Computed values

fluorinated (-111)-oriented surface of monoclinic-phase HfO2 with fluorine at 18.3 atoms per square nanometre, recoil ejection of HfF from the surface, outward-normal kick to the whole HfF group incl. shared ligands, 4 Hf-O, 3 Hf-F and 1 F-Hf bonds to the surface, Hf 2.72 Å below the highest atom, 1.31 nm² cell, 0 K, one trajectory, 22.25 eV recoil, departing fragment = kicked atoms plus ligands that stayed on them, minus any that broke away by r2SCAN molecular dynamics (remark: may be off, as the trajectory didn't conserve energy well) → local magnetic moment of the ejected fragment (atomic spheres) at 12.83 fs 0.00 μB, local magnetic moment of the ejected fragment (atomic spheres) at 23.25 fs 0.00 μB, local magnetic moment of the ejected fragment (atomic spheres) at 36.81 fs 0.00 μB, local magnetic moment of the ejected fragment (atomic spheres) at 50.22 fs 0.00 μB, local magnetic moment of the ejected fragment (atomic spheres) at 64.62 fs 0.00 μB, local magnetic moment of the ejected fragment (atomic spheres) at 79.71 fs 0.00 μB